Formula; Space group; Functional; DD-r²SCANH E_g(min. direct) − E_g(fundamental) [eV]
RbLiCu2Br4; I222; DD-r2SCANH with spin-orbit coupling; 0.98
ScAcO3; R-3c; DD-r2SCANH with spin-orbit coupling; 0.00
LuAuO2; R-3m; DD-r2SCANH with spin-orbit coupling; 0.00
KLaHg2Se4; P-3m1; DD-r2SCANH with spin-orbit coupling; 0.00
Zn2SbI; I-42d; DD-r2SCANH with spin-orbit coupling; 0.00
Rb2CaSnO4; P21/m; DD-r2SCANH with spin-orbit coupling; 0.02
TlBa2NbO6; Fm-3m; DD-r2SCANH with spin-orbit coupling; 0.30
Y2BeO4; Pnma; DD-r2SCANH with spin-orbit coupling; 0.00